First-principles data

1. Ruddlesden-Popper Sr3Mo2O7 (I4/mmm, tetragonal), bands: r2scan, kelvin: 300: r2SCAN+DMFT on the frontier bands at 300 K instantaneous local moment along one axis by DMFT on the frontier bands 1.55 μB
2. perovskite YTiO3 (Pnma), bands: r2scan, kelvin: 600: r2SCAN+DMFT on the frontier bands at 600 K instantaneous local moment along one axis by DMFT on the frontier bands 1 μB